Computed values

crystal; space group; system; functional; typical d_NN(V–V) [Å]; typical distance d(V–Si) to the closest Si atom [Å]; typical d_NN(Si–Si) [Å]
VSi₂; P6₂22; random vacancies on the Si sublattice, starting from ferromagnetic order, with defects on 9% of silicon positions, or 5.8 out of 100 sites in the crystal; PBEsol; 3.03; 2.45; 2.45